Calculated properties

Ta2NiRu in I4/mmm
functional: r2SCAN
spectral reflectance R(λ) at 450 nm: 58 %
spectral reflectance R(λ) at 550 nm: 60 %
spectral reflectance R(λ) at 633 nm: 60 %
spectral reflectance R(λ) at 650 nm: 59 %

Ba$_{2}$Cu$_{2}$Zn$_{3}$ in C2/m
functional: r2SCAN
spectral reflectance R(λ) at 450 nm: 54 %
spectral reflectance R(λ) at 550 nm: 57 %
spectral reflectance R(λ) at 633 nm: 60 %
spectral reflectance R(λ) at 650 nm: 61 %

MgRu$_{2}$Ga$_{2}$ in P4/mbm
functional: r2SCAN
spectral reflectance R(λ) at 450 nm: 43 %
spectral reflectance R(λ) at 550 nm: 53 %
spectral reflectance R(λ) at 633 nm: 60 %
spectral reflectance R(λ) at 650 nm: 59 %

BaAgZn$_{2}$ in Pmmn
functional: r2SCAN
spectral reflectance R(λ) at 450 nm: 49 %
spectral reflectance R(λ) at 550 nm: 62 %
spectral reflectance R(λ) at 633 nm: 66 %
spectral reflectance R(λ) at 650 nm: 67 %